wurtzite beryllium oxide [P6₃mc, #186], F-vacancy pair (F_O–V_O), most stable geometry for each charge state; HSE06 (remark: a charge isn't stable at this strain; not checked against measurements); change in formation energy at -2% biaxial strain in the (001) plane (charge 0) 94 meV
4H-silicon carbide, O-Sc pair (O_C–Sc_Si), most stable geometry for each charge state; HSE06 (remark: a charge isn't stable at this strain; not checked against measurements); change in formation energy at -2% biaxial strain in the (001) plane (charge 0) 545 meV